Computed values

HfBa2As3 (Cmcm) by r2SCAN+rVV10 -> Ba 5p orbital occupancy per atom 6.0, occupied Ba 5p band centre relative to EF -13.92 eV, Hf 5d orbital occupancy per atom 3.0, As 4s orbital occupancy per atom 1.7, occupied As 4s band centre relative to EF -10.38 eV, As 4p orbital occupancy per atom 4.2
BiSn2Rb2P (P3m1) by r2SCAN+rVV10 -> Bi 6s orbital occupancy per atom 1.7, occupied Bi 6s band centre relative to EF -10.90 eV, Bi 6p orbital occupancy per atom 3.6, occupied Bi 6p band centre relative to EF -2.49 eV, P 3p orbital occupancy per atom 3.9, occupied P 3p band centre relative to EF -3.07 eV
Gd3VO5(OH)3 (P21/m) by r2SCAN+U -> Gd 5d orbital occupancy per atom 1.2, Gd 5d-band center vs. VBM (occupied states) -4.33 eV, Gd 4f orbital occupancy per atom 7.1, Gd 4f-band center vs. VBM (occupied states) -3.90 eV, V 3d orbital occupancy per atom 3.0, V 3d-band center vs. VBM (occupied states) -3.70 eV
Nd7S6Cl9 (P2/c) by r2SCAN+rVV10 -> Nd 5d orbital occupancy per atom 1.7, S 3p orbital occupancy per atom 4.7, S 3p-band center vs. VBM (occupied states) -1.68 eV, Cl 3p orbital occupancy per atom 5.4, Cl 3p-band center vs. VBM (occupied states) -3.40 eV
CaLaNiCu (Amm2) by DFT-r2SCAN -> La 5d orbital occupancy per atom 2.5, occupied La 5d band centre relative to EF -1.92 eV, La 4f orbital occupancy per atom 0.2, occupied La 4f band centre relative to EF -1.48 eV, Ni 3d orbital occupancy per atom 9.0, occupied Ni 3d band centre relative to EF -1.67 eV
Ga4Ti3Hf2 (P2_1/c) by DFT-r2SCAN -> Ga 4p orbital occupancy per atom 2.5, occupied Ga 4p band centre relative to EF -2.41 eV
Li2UTi2Se6 (C2/m) by DFT-r2SCAN -> U 6d orbital occupancy per atom 2.5, U 5f orbital occupancy per atom 2.9, occupied U 5f band centre relative to EF -1.02 eV, Ti 3d orbital occupancy per atom 2.7, occupied Ti 3d band centre relative to EF -2.56 eV, Se 4p orbital occupancy per atom 4.7
KRbSiSeS2 (C2/m) by r2SCAN+rVV10 -> Rb 4p orbital occupancy per atom 6.0, Rb 4p-band center vs. VBM (occupied states) -10.23 eV, K 3p orbital occupancy per atom 6.0, K 3p-band center vs. VBM (occupied states) -13.02 eV, Si 3p orbital occupancy per atom 2.2, Se 4p orbital occupancy per atom 4.9
C16H13ClFN3O2S (P-1) by r2SCAN+rVV10 -> C 2p orbital occupancy per atom 2.7, C 2p-band center vs. VBM (occupied states) -5.27 eV, H 1s orbital occupancy per atom 0.7, H 1s-band center vs. VBM (occupied states) -5.97 eV, O 2p orbital occupancy per atom 4.8, O 2p-band center vs. VBM (occupied states) -4.39 eV
La2PdGa3Al4 (P-4m2) by DFT-r2SCAN -> La 5d orbital occupancy per atom 2.2, occupied La 5d band centre relative to EF -2.36 eV, La 4f orbital occupancy per atom 0.2, occupied La 4f band centre relative to EF -1.75 eV, Pd 4d orbital occupancy per atom 9.3, occupied Pd 4d band centre relative to EF -3.53 eV
GaPtO4 (I4_1md) by DFT-r2SCAN -> Pt 5d orbital occupancy per atom 7.3, occupied Pt 5d band centre relative to EF -4.52 eV, Ga 4s orbital occupancy per atom 0.5, occupied Ga 4s band centre relative to EF -6.37 eV, Ga 4p orbital occupancy per atom 0.7, occupied Ga 4p band centre relative to EF -4.52 eV
Zn2MgBi3O8 (P-1) by DFT-r2SCAN -> O 2p orbital occupancy per atom 5.1, occupied O 2p band centre relative to EF -3.63 eV
PtPdScY (F-43m) by DFT-r2SCAN -> Y 4d orbital occupancy per atom 2.1, occupied Y 4d band centre relative to EF -2.96 eV, Sc 3d orbital occupancy per atom 1.7, occupied Sc 3d band centre relative to EF -2.53 eV, Pd 4d orbital occupancy per atom 9.3, occupied Pd 4d band centre relative to EF -3.47 eV
Dy4BIBr4 (C2/m) by r2SCAN+rVV10 -> Br 4p orbital occupancy per atom 5.3, occupied Br 4p band centre relative to EF -5.65 eV
HgK2SiS4 (C2) by r2SCAN+rVV10 -> K 3p orbital occupancy per atom 6.0, K 3p-band center vs. VBM (occupied states) -13.16 eV, Hg 5d orbital occupancy per atom 9.9, Hg 5d-band center vs. VBM (occupied states) -6.50 eV, Si 3p orbital occupancy per atom 2.2, S 3p orbital occupancy per atom 4.9
Ag2ZnC2O6 (C2/m) by DFT-r2SCAN -> O 2p orbital occupancy per atom 4.9, O 2p-band center vs. VBM (occupied states) -4.19 eV
ZrScGe2 (Amm2) by DFT-r2SCAN -> Ge 4p orbital occupancy per atom 3.0, occupied Ge 4p band centre relative to EF -3.27 eV
Sc4Pb2N (I4/mmm) by DFT-r2SCAN -> Sc 3d orbital occupancy per atom 1.7, occupied Sc 3d band centre relative to EF -2.41 eV, Pb 6s orbital occupancy per atom 1.5, occupied Pb 6s band centre relative to EF -9.28 eV, Pb 6p orbital occupancy per atom 3.4, occupied Pb 6p band centre relative to EF -2.39 eV
AlGaBa (Cm) by DFT-r2SCAN -> Ba 5p orbital occupancy per atom 5.9, occupied Ba 5p band centre relative to EF -13.96 eV, Ga 4s orbital occupancy per atom 1.2, occupied Ga 4s band centre relative to EF -6.20 eV, Ga 4p orbital occupancy per atom 2.6, occupied Ga 4p band centre relative to EF -2.32 eV
Fr3Ca2Cl7 (I4/mmm) by r2SCAN+rVV10 -> Cl 3p orbital occupancy per atom 5.8, Cl 3p-band center vs. VBM (occupied states) -0.82 eV
Ga3PdMg6 (P2_1/m) by DFT-r2SCAN -> Pd 4d orbital occupancy per atom 9.6, occupied Pd 4d band centre relative to EF -3.32 eV, Ga 4s orbital occupancy per atom 1.6, occupied Ga 4s band centre relative to EF -6.15 eV, Ga 4p orbital occupancy per atom 3.1, occupied Ga 4p band centre relative to EF -2.92 eV
Rb3PuF6 (C2) by r2SCAN+U -> Rb 4p orbital occupancy per atom 6.0, Rb 4p-band center vs. VBM (occupied states) -11.23 eV, Pu 6d orbital occupancy per atom 1.0, Pu 6d-band center vs. VBM (occupied states) -5.54 eV, Pu 5f orbital occupancy per atom 5.2, Pu 5f-band center vs. VBM (occupied states) -0.45 eV
Cs2RbEuF6 (P21/c) by DFT-r2SCAN -> Cs 5p orbital occupancy per atom 5.9, Cs 5p-band center vs. VBM (occupied states) -6.44 eV, Rb 4p orbital occupancy per atom 6.0, Rb 4p-band center vs. VBM (occupied states) -8.46 eV, Eu 5d orbital occupancy per atom 1.0, Eu 5d-band center vs. VBM (occupied states) -3.07 eV
ReCs2Br2Cl4 (I4/mmm) by r2SCAN+rVV10 -> Cs 5p orbital occupancy per atom 6.0, Cs 5p-band center vs. VBM (occupied states) -6.96 eV, Re 5d orbital occupancy per atom 5.0, Re 5d-band center vs. VBM (occupied states) -2.83 eV, Br 4p orbital occupancy per atom 5.4, Br 4p-band center vs. VBM (occupied states) -2.02 eV
Rb3K(SeO3)2 (P-3m1) by DFT-r2SCAN -> Rb 4p orbital occupancy per atom 6.0, Rb 4p-band center vs. VBM (occupied states) -9.27 eV, K 3p orbital occupancy per atom 6.0, K 3p-band center vs. VBM (occupied states) -11.60 eV, Se 4p orbital occupancy per atom 2.2, Se 4p-band center vs. VBM (occupied states) -4.39 eV
K2PbZrTe4 (P2/m) by r2SCAN+rVV10 -> Te 5s orbital occupancy per atom 1.8, Te 5s-band center vs. VBM (occupied states) -10.74 eV, Te 5p orbital occupancy per atom 4.7, Te 5p-band center vs. VBM (occupied states) -2.19 eV
Au5Cu4Pd2 (P-1) by DFT-r2SCAN -> Pd 4d orbital occupancy per atom 9.5, occupied Pd 4d band centre relative to EF -2.49 eV, Cu 3d orbital occupancy per atom 9.8, occupied Cu 3d band centre relative to EF -2.37 eV, Au 5d orbital occupancy per atom 9.7, occupied Au 5d band centre relative to EF -4.59 eV
Mg5La4Ge6 (Cmc2_1) by DFT-r2SCAN -> Ge 4p orbital occupancy per atom 3.6, occupied Ge 4p band centre relative to EF -1.95 eV
AgLa4Te3 (P2/c) by r2SCAN+rVV10 -> Te 5s orbital occupancy per atom 1.6, occupied Te 5s band centre relative to EF -12.04 eV, Te 5p orbital occupancy per atom 4.3, occupied Te 5p band centre relative to EF -3.80 eV
RuIr6Cu (P4/mmm) by DFT-r2SCAN -> Ru 4d orbital occupancy per atom 7.1, occupied Ru 4d band centre relative to EF -3.62 eV, Ir 5d orbital occupancy per atom 7.9, occupied Ir 5d band centre relative to EF -3.66 eV, Cu 3d orbital occupancy per atom 9.6, occupied Cu 3d band centre relative to EF -3.01 eV
VAl2F9 (P-3m1) by r2SCAN+U -> Al 3p orbital occupancy per atom 0.5, Al 3p-band center vs. VBM (occupied states) -6.49 eV, V 3d orbital occupancy per atom 2.9, V 3d-band center vs. VBM (occupied states) -2.40 eV, F 2p orbital occupancy per atom 5.7, F 2p-band center vs. VBM (occupied states) -4.95 eV
Al2InPt2PdZr3 (Amm2) by DFT-r2SCAN -> Zr 4d orbital occupancy per atom 2.9, occupied Zr 4d band centre relative to EF -2.74 eV, Pd 4d orbital occupancy per atom 9.2, occupied Pd 4d band centre relative to EF -4.31 eV, Pt 5d orbital occupancy per atom 8.8, occupied Pt 5d band centre relative to EF -4.28 eV